Calculated properties

Calculations on a (11-20)-oriented surface of trigonal HgAs<sub>2</sub> (#164) (t<sub>film</sub> = 9.2 Å) with HSE06 hybrid DFT yield an electron affinity of 3.9 eV.

Calculations on the neutral Zn<sub>Sc</sub> defect in hexagonal Zn<sub>2</sub>Sc (#191) (Sc-rich limit, 36-atom supercell) with mBEEF (remark: doubtful: it includes the strain energy of another functional's geometry) yield an energy of formation of 2.2 eV.